At the HSE06 level, zinc on the tin site (Zn_{Sn}) in Zr5SnGe2 (Fmmm) (site fraction 1/4) shows a ΔE_sub of 1.81 eV.

According to r2SCAN+SOC, sulfur on the selenium site (S_{Se}) (site 4 of 7) in NbW3Se7Te (P3m1) (site fraction 1/21) (remark: doubtful: it includes the strain energy of another functional's geometry) has a ΔE_sub of -0.46 eV.

According to vdW-DF2, zinc on the gallium site (Zn_{Ga}) (site 2 of 2) in ordered In1.5Ga0.5O3 (R-3) (site fraction 1/4) has a ΔE_sub of 2.50 eV.

At the r2SCAN level, iridium on the zirconium site (Ir_{Zr}) in Zr2Si (I4/mcm) (site fraction 1/16) shows a ΔE_sub of 0.77 eV.

At the WC level, palladium on the cobalt site (Pd_{Co}) in TaCoAl5 (P4/mmm) (site fraction 1/4) (remark: doubtful: it includes the strain energy of another functional's geometry) shows a ΔE_sub of 0.05 eV.

According to r2SCAN, silicon on the aluminum site (Si_{Al}) in La3TiAlS7 (P6_3) (site fraction 1/4) has a ΔE_sub of 2.06 eV.

According to r2SCAN, antimony on the sulfur site (Sb_{S}) (site 1 of 2) in GaPO2S2 (P1) (site fraction 1/12) has a ΔE_sub of 2.25 eV.

According to PBEsol, nickel on the cadmium site (Ni_{Cd}) in CdSiP2 (I-42d) (site fraction 1/10) has a ΔE_sub of 0.67 eV.